Simulation summary

## clean (1̄11)-oriented monoclinic HfO₂ surface, O atom (bonded to C, and to Hf of the surface) of intact adsorbed acetone, adsorbed at an areal density of 0.76/nm²
HSE06 ΔSCF on r2SCAN+rVV10 geometries results
remark: its lab check passed, but had no case like this; a bond of the surface opens
O 1s binding energy (referenced to the vacuum level of the adsorbate-free surface, calibrated to one measured line): 535.80 eV
XPS chemical shift of O 1s from the substrate component: 0.31 eV

## shorted capacitor of wurtzite Al0.67Sc0.33N (0001) on Mo(110) and under Ru(0001), 8 cation planes thick, ordered alloy with zigzag chains of the rarer cation, bcc Mo and hcp Ru strained to fit the film, abrupt single-domain model, at the top electrode
PBEsol on r2SCAN+rVV10 geometries results
remark: the same calculation in r2SCAN+rVV10 missed its lab check; includes any change in the interface's bonding
electron barrier with polarization pointing away from the electrode minus that with it pointing toward the electrode: -0.07 eV

## α-cristobalite SiO2(101) with 4.9 single silanols per nm², band of the O-H stretch of weakly hydrogen-bonded OH bonded to Si (the lower in wavenumber of 2 such; one mode per cell) at the reacting site before the step O-H* + GaMe3 → O-GaMe2* + CH4, 1.6 nm² cell
PBEsol results
remark: not checked against measurements; rough, from few k-points
infrared band strength per cell, summed over the two in-plane axes: 540 km/mol

## ZnO (zinc oxide), Mo_Zn center, charge +3, spin 1/2, about Cs symmetry, nucleus: O with 4 Zn at 1.94 to 1.98 Å, 4.02 Å from the atom with the most spin, mean of 2 alike
DD-PBE0 on HSE06 geometries results
remark: the sign means little, as η is near 1
¹⁷O NQCC: -0.35 MHz